Simulation summary

r2SCAN gives a Si vacancy with added H near the interface of SiO2 on Si(001) (model 2) (located in Si, interface 1 at a distance of 2.7 Å) (remark: one site in one model; one charge is only metastable; the same calculation in HSE06 missed its lab check) a (+1/0) charge transition level above the Si VBM of -0.21 eV. r2SCAN on r2SCAN+rVV10 geometries predicts that the reaction Si-C + H2S → Si-SH + H-C of one molecule with one Si-C bond in Si32C16O48H32 model of organosilicate glass (SiCOH) in which one bridge in four is CH2 (mean from a sample of 3 typical bonds) (remark: barely checked against measurements; the glass is a bond-switching model; probably about 0.2 eV too low, to judge by coupled cluster on molecules) has a transition-state energy relative to the gas-phase molecule and pristine glass of 2.73 eV and an E_TS − E(lowest state of the molecule beside the bond) of 2.97 eV.